DFT results

Calculations on the reaction O-SiH2Me* + H2O → O-SiHMe(OH)* + H2 (co-reactant's ligand exchange; following O-H* + SiH3Me → O-SiH2Me* + H2; the grafted Si is bonded to one O of the surface) on α-cristobalite SiO2(101) with 4.9 single silanols per nm² (1.63 nm² cell) with transition-state theory on HSE06-D3(BJ)//r²SCAN+rVV10 with a ωB97M-V cluster correction (remark: r2SCAN+rVV10 missed its lab check on barriers) yield a log10 of the rate constant of crossing the barrier in s⁻¹ (from the adsorbed state, 300 °C) of -2.1 and a log10 of the rate constant of crossing the barrier in s⁻¹ (from the adsorbed state, 400 °C) of -0.4.